First-principles data

hydroxylated monoclinic HfO2(001), with 7.6 bridging OH per nm², surface Hf atom (bonded to 6 O, and to F of the adsorbate; 1.2 Å below the adsorbate-free surface's top heavy atom) beside intact adsorbed BF3, coverage 0.95 per nm²; r2SCAN+rVV10; Hf-O bond length (min) 2.05 Å; largest bonded Hf–O distance 2.21 Å; length of the Hf-F bond to the adsorbed species 2.23 Å